Calculated properties

[r2SCAN] BaCu2Sn2 [No. 139]: intraband plasma frequency = 5.13 eV, RMS Fermi velocity = 7.97 ×10⁵ m/s, ρ0λ product = 15.4 ×10⁻¹⁶ Ω m², ωp,min = 4.95 eV, maximum plasma frequency = 5.47 eV, ρ0λ along the best axis = 15.0 ×10⁻¹⁶ Ω m²
[r2SCAN] Zr6PdGa [Pm-3]: interband contribution to ε2 at 3 eV = 10, interband contribution to ε2 at 5 eV = 7.2
[r2SCAN+rVV10] C4H4ClNOS [No. 14]: c-axis hole mass mh,c = 4.5 m_0, hole eff. mass (b direction) = 6.0 m_0
[r2SCAN+U] olivine-type CaMnSiO4: rigidity modulus = 50.1 GPa, tensile modulus = 130 GPa, Poisson's ratio ν = 0.30, D_calc = 3.47 g cm⁻³, K = 108 GPa, AU = 0.17; vs measured: density = 3.48 g/cm³ (glaucochroite)